Calculated properties

We ran r2SCAN meta-GGA on Y2Zn4Ga3Al [P-4m2] and found that its reflectance (450 nm) is 55 %, its reflectance (550 nm) is 57 %, its reflectance (633 nm) is 55 % and its reflectance (650 nm) is 55 %.

We ran r2SCAN meta-GGA on MgPd6As4 [P-6m2] and found that its reflectance (450 nm) is 43 %, its reflectance (550 nm) is 51 %, its reflectance (633 nm) is 55 % and its reflectance (650 nm) is 56 %.

When Zn4Al3 [C2/m] is calculated with r2SCAN meta-GGA, the reflectance (450 nm) is 85 %, the reflectance (550 nm) is 84 %, the reflectance (633 nm) is 84 % and the reflectance (650 nm) is 83 %.

We ran r2SCAN meta-GGA on BaTa4O6 [P4/mmm] and found that its reflectance (450 nm) is 38 %, its reflectance (550 nm) is 37 %, its reflectance (633 nm) is 37 % and its reflectance (650 nm) is 38 %.

When BaGe5 [Imma] is calculated with r2SCAN meta-GGA, the reflectance (450 nm) is 61 %, the reflectance (550 nm) is 57 %, the reflectance (633 nm) is 57 % and the reflectance (650 nm) is 57 %.

We ran r2SCAN meta-GGA on MnIrAl2 [I4/mmm] and found that its reflectance (450 nm) is 45 %, its reflectance (550 nm) is 53 %, its reflectance (633 nm) is 51 % and its reflectance (650 nm) is 52 %.

When Hf3NbRu2 [P4/mmm] is calculated with r2SCAN meta-GGA, the reflectance (450 nm) is 47 %, the reflectance (550 nm) is 56 %, the reflectance (633 nm) is 58 % and the reflectance (650 nm) is 58 %.

We ran r2SCAN meta-GGA on Pd2AuSb [P4/mmm] and found that its reflectance (450 nm) is 57 %, its reflectance (550 nm) is 59 %, its reflectance (633 nm) is 61 % and its reflectance (650 nm) is 62 %.

We ran r2SCAN meta-GGA on ZrSi2 [P6222] and found that its reflectance (450 nm) is 51 %, its reflectance (550 nm) is 53 %, its reflectance (633 nm) is 52 % and its reflectance (650 nm) is 52 %.

We ran r2SCAN meta-GGA on Y3Mg3Ag2Ga [P-62m] and found that its reflectance (450 nm) is 60 %, its reflectance (550 nm) is 61 %, its reflectance (633 nm) is 61 % and its reflectance (650 nm) is 60 %.

We ran r2SCAN meta-GGA on ZrAu5 [C2/m] and found that its reflectance (450 nm) is 47 %, its reflectance (550 nm) is 44 %, its reflectance (633 nm) is 47 % and its reflectance (650 nm) is 48 %.

When Y2PdSn4 [Amm2] is calculated with r2SCAN meta-GGA, the reflectance (450 nm) is 51 %, the reflectance (550 nm) is 56 %, the reflectance (633 nm) is 55 % and the reflectance (650 nm) is 56 %.

We ran r2SCAN meta-GGA on Pr2CBr [P63/mmc] and found that its reflectance (450 nm) is 30 %, its reflectance (550 nm) is 29 %, its reflectance (633 nm) is 28 % and its reflectance (650 nm) is 27 %.

We ran r2SCAN meta-GGA on BaPd2Al3 [Cmcm] and found that its reflectance (450 nm) is 50 %, its reflectance (550 nm) is 51 %, its reflectance (633 nm) is 55 % and its reflectance (650 nm) is 55 %.

We ran r2SCAN meta-GGA on MoFe5 [F-43m] and found that its reflectance (450 nm) is 53 %, its reflectance (550 nm) is 59 %, its reflectance (633 nm) is 62 % and its reflectance (650 nm) is 62 %.

When La6Ru2Ga [C2/m] is calculated with r2SCAN meta-GGA, the reflectance (450 nm) is 58 %, the reflectance (550 nm) is 59 %, the reflectance (633 nm) is 57 % and the reflectance (650 nm) is 56 %.

When CrMn2B4 [Immm] is calculated with r2SCAN meta-GGA, the reflectance (450 nm) is 49 %, the reflectance (550 nm) is 53 %, the reflectance (633 nm) is 53 % and the reflectance (650 nm) is 53 %.

We ran r2SCAN meta-GGA on Y4AgInO [Cmcm] and found that its reflectance (450 nm) is 49 %, its reflectance (550 nm) is 53 %, its reflectance (633 nm) is 55 % and its reflectance (650 nm) is 55 %.

When Ca6MgAl [I4/mmm] is calculated with r2SCAN meta-GGA, the reflectance (450 nm) is 49 %, the reflectance (550 nm) is 59 %, the reflectance (633 nm) is 72 % and the reflectance (650 nm) is 73 %.

When Mg3Rh2IrSn3 [P-62m] is calculated with r2SCAN meta-GGA, the reflectance (450 nm) is 38 %, the reflectance (550 nm) is 46 %, the reflectance (633 nm) is 48 % and the reflectance (650 nm) is 49 %.

We ran r2SCAN meta-GGA on VZnGa [P4/nmm] and found that its reflectance (450 nm) is 66 %, its reflectance (550 nm) is 61 %, its reflectance (633 nm) is 59 % and its reflectance (650 nm) is 60 %.

When Y2Pt4AuGa3 [P-4m2] is calculated with r2SCAN meta-GGA, the reflectance (450 nm) is 40 %, the reflectance (550 nm) is 50 %, the reflectance (633 nm) is 59 % and the reflectance (650 nm) is 61 %.

We ran r2SCAN meta-GGA on La3NiZn [C2/m] and found that its reflectance (450 nm) is 63 %, its reflectance (550 nm) is 64 %, its reflectance (633 nm) is 63 % and its reflectance (650 nm) is 63 %.

We ran r2SCAN meta-GGA on Ag5AtF4 [C2/m] and found that its reflectance (450 nm) is 24 %, its reflectance (550 nm) is 21 %, its reflectance (633 nm) is 21 % and its reflectance (650 nm) is 21 %.

When Ti2VPtC [P4/mmm] is calculated with r2SCAN meta-GGA, the reflectance (450 nm) is 49 %, the reflectance (550 nm) is 52 %, the reflectance (633 nm) is 53 % and the reflectance (650 nm) is 53 %.

When Sr3Ir7Ga2 [R-3m] is calculated with r2SCAN meta-GGA, the reflectance (450 nm) is 61 %, the reflectance (550 nm) is 62 %, the reflectance (633 nm) is 69 % and the reflectance (650 nm) is 70 %.

When CaPd6Sb [P4/mmm] is calculated with r2SCAN meta-GGA, the reflectance (450 nm) is 56 %, the reflectance (550 nm) is 59 %, the reflectance (633 nm) is 60 % and the reflectance (650 nm) is 60 %.

We ran r2SCAN meta-GGA on CaPd2AsP [I4/mmm] and found that its reflectance (450 nm) is 41 %, its reflectance (550 nm) is 49 %, its reflectance (633 nm) is 56 % and its reflectance (650 nm) is 58 %.

We ran r2SCAN+U on Ruddlesden-Popper BaGd2Mn2O7 [P42/mnm] and found that its reflectance (450 nm) is 9 %, its reflectance (550 nm) is 9 %, its reflectance (633 nm) is 14 % and its reflectance (650 nm) is 15 %.

When MgAu7Ga2Bi2 [C2/m] is calculated with r2SCAN meta-GGA, the reflectance (450 nm) is 73 %, the reflectance (550 nm) is 79 %, the reflectance (633 nm) is 80 % and the reflectance (650 nm) is 80 %.

We ran r2SCAN meta-GGA on NbMnCoIr [Pmmm] and found that its reflectance (450 nm) is 57 %, its reflectance (550 nm) is 52 %, its reflectance (633 nm) is 52 % and its reflectance (650 nm) is 52 %.

We ran r2SCAN meta-GGA on ordered Ta0.1875Nb0.8125 [Amm2] and found that its reflectance (450 nm) is 54 %, its reflectance (550 nm) is 51 %, its reflectance (633 nm) is 52 % and its reflectance (650 nm) is 53 %.